PET-OMat-S (machine-learned potential) run on InAl₂As₃ (P3m1, No. 156), neutral H interstitial defect, 54-atom cell, chemical potentials of the pure elements finished: E_form = 1.11 eV
DFT (LDA) run on tetragonal BaTiO₃ (P4mm, No. 99), neutral Ti vacancy, 40-atom cell, chemical potentials of the pure elements (remark: doubtful: it includes the strain energy of another functional's geometry) finished: E_form = 15.21 eV
LAK run on V₂CoNiSi₂ (R3m, No. 160), neutral Si vacancy (next to 3 Co and 1 Ni), 24-atom cell, chemical potentials of the pure elements (remark: doubtful: it includes the strain energy of another functional's geometry) finished: E_form = 2.71 eV
RPBE run on Cd₃ZnS₄ (P3m1, No. 156), neutral interstitial Zn, -2.4% biaxial epitaxial strain on (0001) (ordered-phase indexing), 32-atom simulation cell, elemental phases as reference (remark: doubtful: it includes the strain energy of another functional's geometry) finished: E_form = 3.31 eV
SevenNet-0 (machine-learned potential) run on PbSnO₂ (P4mm, No. 99), neutral Sn-on-Pb antisite, 32-atom cell, chemical potentials of the pure elements (remark: doubtful: it includes the strain energy of another functional's geometry) finished: E_form = -0.31 eV
MACE-MPA-0 (machine-learned potential) run on InAlN2 (R-3m), neutral O interstitial, under -0.5% of biaxial strain in the (0001) plane (on the ordered crystal's own axes), 28-atom cell, from the pure elements finished: E_form = 1.17 eV
SevenNet-l3i5 (machine-learned potential) run on K₂Sb₂ZrS₆ (P-3, No. 147), neutral interstitial Sb, 33-atom cell, chemical potentials of the pure elements finished: E_form = 1.23 eV
PET-OMat-S (machine-learned potential) run on Cd₂Zn₂SSe₃ (Pm, No. 6), neutral S-on-Se antisite (site 3 of 3), 32-atom cell, chemical potentials of the pure elements finished: E_form = -0.01 eV